First-principles data

SrMgF4 (Cmc21) by r2SCAN meta-GGA -> density 3.91 g/cm³, energy above competing phases 19 meV/atom [measured: SrMgF4 (Cmcm): density 3.9 g/cm³ (X-ray density, X-ray powder diffraction)]
gallium nitride by at 0 K, r2SCAN -> largest clamped Pockels coefficient r 0.56 pm/V, largest clamped n³r 7.3 pm/V, clamped n³r over the permittivity along the field in the best direction 0.69 pm/V
tetragonal Cs<sub>2</sub>ZrSCl<sub>4</sub> (P4/mmm, tetragonal) by r2SCAN meta-GGA -> calculated band gap 2.67 eV
orthorhombic potassium trichloride (Pnma, orthorhombic) by DD-r2SCANH -> calculated band gap 5.38 eV